Calculated properties

We ran r2SCAN+rVV10 on Si_1 on Ti(0001) (remark: not checked against measurements) and found that its adsorption energy from the free atom (negative if bound) is -5.058 eV.
We ran RPBE on a single Mo adatom on W(110), with half a layer of O in threefold hollows (2×1) (remark: the same calculation in r2SCAN+rVV10 missed its lab check on metal adatoms; the adatom is metastable, as it's lower once it enters or rearranges the surface) and found that its adsorption energy from the free atom (negative if bound) is -3.391 eV.
When a single Cu adatom on clean NiSi(010) (Pnma setting with b as the shortest axis) is calculated with RPBE (remark: the same calculation in r2SCAN+rVV10 missed its lab check on metal adatoms; the adatom is metastable, as it's lower once it enters or rearranges the surface; the thin slab distorts; the surface is metastable, as it has a lower form), the adsorption energy from the free atom (negative if bound) is -3.202 eV.
We ran RPBE on Si_1 on Cu(100) (remark: not checked against measurements) and found that its adsorption energy from the free atom (negative if bound) is -4.205 eV.